At the DFT-PBE level, SnGeSi4P8 in Pm shows a density of 2.926 g/cm³, a mean distance to the nearest neighbour of 2.288 Å, a lattice constant a of 9.713 Å, a lattice constant b of 3.695 Å, a lattice constant c of 9.980 Å and a β of the conventional cell of 119.1 °.